Simulation summary

formula; space group; system; functional; remark; computed band-gap energy [eV]; measured
Hg4STe3; P-4m2; cell parameters taken from Cd4STe3; DFT-PBE; -; 0.00; -
HfPtSe4; P2/m; -; GW (G0W0@PBE); -; 0.81; -
Mg2YVO6; Cc; -; r²SCAN+rVV10; -; 2.44; Mg2YVO6 (double perovskite): optical gap = 2.9 eV
TiWO5; Pm; under 7.5 GPa; r²SCAN0; -; 3.38; -
In4Al2PSb5; P3m1; -; DFT (r2SCAN); -; 0.00; -
Zr2GeSiO8; I-4; -; HSE06@PBE; -; 6.22; -
Ga3As2Sb; Pm; cell parameters taken from Al3As2Sb; r²SCAN0; doubtful: the step to a band edge, which was taken from another method's bands, may not hold here; 0.00; -
Na12Au2CuAgO8; Amm2; -; HSEsol; -; 2.92; -